DFT results

| Crystal | Symmetry | Case | Theory | Remark | Result |
|---|---|---|---|---|---|
| AlZnScO4 | R3m | -3% biaxial strain in the (0001) plane | vdW-DF-cx | - | computed smallest direct gap 3.383 eV |
| ReTiTe4 | P-6m2 | at 1.5 GPa | vdW-DF-cx | - | computed band gap 0.0 eV |
| GaSc2Y2N5 | R3m | - | LDA | doubtful: it includes the strain energy of another functional's geometry | formation energy -2.0 eV per atom |
| PbYPI2 | P-6m2 | at 4 GPa | PBE+D3(BJ) | doubtful: the gap is so narrow that the bands may be crossed or inverted | computed band gap 0.1 eV |
| Sn4In2CuAu | P-3m1 | -2.4% biaxial strain in the (10-10) plane, other dimensions held | PBEsol | - | density of states within about 0.2 eV of the Fermi level 0.355 states/eV per atom; energy relative to the unstrained cell 11.76 meV/atom; mean in-plane stress, positive in tension -3.294 GPa |
| RbC8 | P6/mmm | -1% biaxial strain in the (0001) plane | PBE+D3 | doubtful | energy relative to the unstrained cell 5.554 meV/atom |
| ordered CoGe0.25Si0.75 | R3 | - | PBE | - | lattice constant a 6.323 Å; lattice constant c 7.804 Å; density 7.240 g/cm³; mean distance to the nearest neighbour 2.332 Å |
| GeSi2 | Imm2 | +0.8% biaxial strain in the (001) plane | Tersoff (force field) | - | lowest optical phonon at the zone centre (negative if imaginary) 152.1 cm⁻¹ |
| Pb2SSe | R-3m | - | rev-vdW-DF2 | - | formation energy -0.6 eV per atom |
| Si4GeC2Sn | Pm | +3% biaxial strain in the (100) plane | PBEsol | - | density of states within about 0.2 eV of the Fermi level 0.245 states/eV per atom |
| SnC | R3m | - | SevenNet-l3i5 (machine-learned potential) | - | volume 16 Å³ per atom |
| PtPdTe4 | P21/c | +2.4% uniaxial strain along [001] | r2SCAN | - | energy relative to the unstrained cell 2.781 meV/atom; uniaxial stress, positive in tension 1.441 GPa |